First-principles data

| Crystal | Space group | Method | DOS within ~0.2 eV of EF [states/eV per atom] | Average vF [10⁵ m/s] |
|---|---|---|---|---|
| tetragonal Au1 Cu1 Hf1 Ti1 | No. 99 | optB88-vdW | 0.559 | 4.099 |